{"formula": "AsIn4PSb2", "sg": "Pm", "case": "1:1 superlattice", "xc": "PBEsol", "formation energy [eV/atom]": -0.09}
{"formula": "GeScSiV", "sg": "Pm", "case": "1:1 superlattice", "xc": "WC", "formation energy [eV/atom]": -0.57}
{"formula": "CrS2", "sg": "I-42d", "xc": "MACE-MPA-0 (machine-learned potential)", "formation energy [eV/atom]": -0.37}
{"formula": "Se2Ta", "case": "2D sheet", "xc": "LDA", "remark": "doubtful: it includes the strain energy of another functional's geometry", "formation energy [eV/atom]": -0.78}
{"formula": "Al2Co2NbPt2Ti", "sg": "Pmmm", "case": "1:1 superlattice", "xc": "r2SCAN", "formation energy [eV/atom]": -0.53}
{"formula": "GeNiRuSi", "sg": "P1", "case": "2:2 superlattice", "xc": "MACE-MPA-0 (machine-learned potential)", "formation energy [eV/atom]": -0.41}
{"formula": "SeTeW", "sg": "P-6m2", "xc": "r2SCAN", "remark": "doubtful: it includes the strain energy of another functional's geometry", "formation energy [eV/atom]": -0.31}
{"formula": "HfRe2V2Zr", "sg": "Pmma", "case": "2:2 superlattice", "xc": "BLYP", "formation energy [eV/atom]": -0.42}
{"formula": "CoCu", "sg": "P-3m1", "xc": "LDA", "remark": "doubtful: it includes the strain energy of another functional's geometry", "formation energy [eV/atom]": 0.10}
{"formula": "BiCuMn2NiSb", "sg": "Pmm2", "case": "1:1 superlattice", "xc": "PBEsol", "formation energy [eV/atom]": 0.10}
{"formula": "CoNiSSe", "sg": "P3m1", "case": "3:3 superlattice", "xc": "PBE", "formation energy [eV/atom]": -0.21}
{"formula": "Ga6NbTa", "sg": "Cmme", "case": "2:2 superlattice", "xc": "PBE", "formation energy [eV/atom]": -0.23}